F–Si(100)(2×1) with one Si–F bond per dimer atom, C atom (bonded to H, 2 C and O) of intact adsorbed AlMe2(OiPr), at a coverage of 0.85/nm² | r2SCAN ΔSCF on r2SCAN+rVV10 geometries (remark: not checked against measurements; at best metastable, as a reacted form is lower) | initial-state part of the C 1s shift (relative to C bonded to H, O and 2 C in gaseous AlMe2(OiPr)): 2.65 eV
clean Ag(111), C atom (in C2H5Zn; bonded to 3 H and C) of the adsorbed product of the step ZnEt2 → ZnEt* + Et*, at a coverage of 0.87/nm² | r2SCAN ΔSCF on r2SCAN+rVV10 geometries (remark: not checked against measurements; the product may have lower forms) | initial-state part of the C 1s shift (relative to C bonded to 3 H and C in gaseous ZnEt2, after adding the adsorbate-free surface's work function): 0.33 eV
bare (001) surface of C54-TiSi$_{2}$, C atom (bonded to 2 H, N and C; one of 4 alike) of intact adsorbed Hf(NEtMe)4, at a coverage of 0.64/nm² | r2SCAN ΔSCF on r2SCAN+rVV10 geometries (remark: not checked against measurements; the thin slab distorts; the surface is metastable, as it has a lower form) | initial-state part of the C 1s shift (relative to C bonded to 2 H, N and C in gaseous Hf(NEtMe)4, after adding the adsorbate-free surface's work function): 0.86 eV
α-Al$_{2}$O$_{3}$, carbon-hafnium pair (C$_\text{O}$–Hf$_\text{Al}$), charge -1, atom: C with 3 Al at 1.85 to 1.94 Å and 1 Hf at 1.97 Å, part of the defect | r2SCAN ΔSCF (remark: such values missed their lab check) | initial-state contribution to the C 1s core-level shift relative to substitutional C on the Al site in charge state +1: -12.20 eV
unpassivated germanium (100) in the p(2×2) tilted-dimer structure, C atom (bonded to H and 2 C; one of 4 alike) of intact adsorbed benzotriazole, at a coverage of 0.78/nm² | r2SCAN ΔSCF on r2SCAN+rVV10 geometries (remark: not checked against measurements) | initial-state part of the C 1s shift (relative to C bonded to H and 2 C in gaseous benzotriazole, a mean over 4 such atoms): 1.40 eV
pristine monoclinic HfO$_{2}$($\bar{1}$11), C atom (in C5H7O2; bonded to O and 2 C; one of 2 alike) of reacted acetylacetone (enol) (split into C5H7O2 (on Hf) and H (on O)), at a coverage of 0.76/nm² | r2SCAN ΔSCF on r2SCAN+rVV10 geometries (remark: not checked against measurements; other products may be lower) | initial-state part of the C 1s shift (relative to C bonded to O and 2 C in gaseous Hacac, C-O 1.25 Å, C-C 1.43 to 1.50 Å): 0.84 eV
clean Pt(111), C atom (in C6H14NSi; bonded to H, N and 2 C; one of 2 alike) of reacted SiH3(NiPr2) (split into C6H14NSi (on Pt) and 3 × H (on Pt)), at a coverage of 0.94/nm² | r2SCAN ΔSCF on r2SCAN+rVV10 geometries (remark: not checked against measurements; other products may be lower) | initial-state part of the C 1s shift (relative to C bonded to H, N and 2 C in gaseous SiH3(NiPr2), after adding the adsorbate-free surface's work function): 1.51 eV
bare TiN(100) surface, C atom (in C9H24N3Zr; bonded to 2 H, N and C; C-N 1.45 Å, C-C 1.53 Å; one of 2 alike) of the adsorbed product of the step Zr(NEtMe)4 → Zr(NEtMe)3* + NEtMe*, at a coverage of 0.86/nm² | r2SCAN ΔSCF on r2SCAN+rVV10 geometries (remark: not checked against measurements; the product may have lower forms) | initial-state part of the C 1s shift (relative to C bonded to 2 H, N and C in gaseous Zr(NEtMe)4, after adding the adsorbate-free surface's work function): 0.32 eV